r2SCAN gives C substituting for Si at the (011) twin boundary in C54 TiSi2 (one solute atom per 1.13 nm², with a the shortest axis and c the longest) (remark: not checked against measurements) a segregation energy from a substitutional site in bulk TiSi2 (negative if bound) (most stable site) of -0.54 eV.